Computed values

r2SCAN+rVV10 on r2SCAN geometries gives an extra Cu atom in amorphous SiOₓ with x = 1.5 (charge -1, Fermi level at mid-gap, mean over cells' lowest sites) (remark: not checked against measurements; the glass is a bond-switching model; the glass settled further in some cells) a solution energy relative to bulk Cu of 2.81 eV and an insertion energy relative to an isolated Cu atom of -1.32 eV.
r²SCAN gives H at the Σ9 (114)[1-10] symmetric tilt grain boundary in fcc Rh (one solute atom per 1.23 nm²) (remark: not checked against measurements; the host has moments that may be an artifact; the fracture surfaces are metastable) a FS segregation energy with the solute in its most stable site on either fracture surface, interstitial site in bulk Rh as zero (negative = bound) of -0.94 eV.
optB88-vdW on rev-vdW-DF2 geometries gives an ordered monolayer of the carboxylic acid C13H26O2 (R-COOH → RCOO* + ½ H2, R = dodecyl) on bare TiN(100) (remark: not checked against measurements; a small difference, which magnifies errors) a differential reaction energy per molecule from 3.20 to 3.74 molecules/nm² (negative = favorable) of -4.4 eV and a differential reaction energy per molecule from 3.74 to 4.48 molecules/nm² (negative = favorable) of -4.0 eV.
r2SCAN-D4/SMD//B3LYP-D4 gives Si–Sn bond oxidation in SiH₃-SnH₃ (SiGeSn cluster model) by aqueous H₂O₂ (3 more waters included explicitly, 1 mol dm⁻³ etchant, oxidation proceeds stepwise) (remark: this method missed its lab check) a ΔG of the reactant complex vs. separated reactants (25 °C) of 31.0 kJ mol⁻¹, a ΔG‡(TS1) from separated reactants for Si–O formation, Si–Sn cleavage and H transfer at 25 °C of 88.0 kJ mol⁻¹, a free energy at 25 °C of the bond-cleaved intermediate with a new group on the centre, relative to the isolated reactants of 61.0 kJ mol⁻¹, a Gibbs energy of the second transition state relative to the separated reactants (Sn-O forms, O-O breaks and 2 H transfers, 25 °C) of 75.8 kJ/mol and a relative Gibbs energy of the post-reaction complex (25 °C, separated reactants as zero) of -404.9 kJ mol⁻¹.